Q: What does DFT (r2SCAN) give for sigma-5 (310)[001] symmetric tilt grain boundary in fcc Rh with P impurity (one Rh atom replaced by solute per 0.91 nm² of GB, 0.6 Å from the boundary plane) (remark: this method missed its lab check)?
A: The impurity segregation energy with respect to the substitutional position in bulk Rh (negative = attractive) is -1.41 eV.